Simulation summary

Crystal & Symmetry & System & Method & Remark & Result \\
\hline
tetragonal TaVPt$_2$ & P4/mmm, #123 & - & r2SCAN+SOC & - & density of states within about 0.4 eV of the Fermi level 0.673 states/eV per atom; energy of mixing from VPt and TaPt in the P4/mmm structure -12.73 meV/atom \\
BaSbO3 & P-1 & - & DFT-PBEsol & doubtful & mean electron mass 0.28 electron masses \\
chalcopyrite ZnGeP$_2$ & I-42d, #122 & (001) biaxial strain, ε$_∥$ = +3.6%, ε$_⊥$ = 0 & DFT-r2SCAN & - & mean distance to the nearest neighbour 2.391 Å; shortest distance from Zn to its first shell of neighbours 2.428 Å; longest distance from Zn to its first shell of neighbours 2.428 Å \\
rhombohedral Ge$_5$Si$_3$ & R3m, #160 & uniaxial strain ε = +2.4% along [11-20] & DFT-r2SCAN & - & energy relative to the unstrained cell 5.727 meV/atom; uniaxial stress, positive in tension 3.474 GPa \\